| Compound | Space group | Case | Functional | Remark | Maximum zone-center phonon frequency (no LO-TO splitting) [cm^-1] |
|---|---|---|---|---|---|
| HfTi₂TaSi₈ | Pm, No. 6 | - | PET-MAD-S 1.6 (machine-learned potential) | without LO-TO splitting | 454 |
| PdPtSi | P6̄2m, No. 189 | - | PET-OMat-S (machine-learned potential) | without LO-TO splitting | 386 |
| TiGeSiN₄ | Pm, No. 6 | - | PET-OMAD-S+D3(BJ) (machine-learned potential) | without LO-TO splitting | 966 |
| rock-salt ZrN | Fm3̄m, No. 225 | - | RPBE | without LO-TO splitting | 464 |
| Ti₂Pt₂SiGe | P4̄m2, No. 115 | -1.2% axial strain in the [100] direction | GGA-PBEsol | without LO-TO splitting | 337 |
| ZnSiO₃ | R32, No. 155 | - | MACE-MPA-0 (machine-learned potential) | without LO-TO splitting | 784 |
| CuPt-ordered Ga₀.₅Al₀.₅As | - | -1.5% axial strain in the [11̄00] direction | GGA-PBE | without LO-TO splitting | 352 |
| Ga3AlP2As2 | Cm | +1.5% uniaxial strain along [001], other dimensions held | GGA-PBE | without LO-TO splitting | 410 |